Computed values

RbKMnF5 [C2/m, monoclinic] by PBE+U -> magnetization M 0.50 μ_B/atom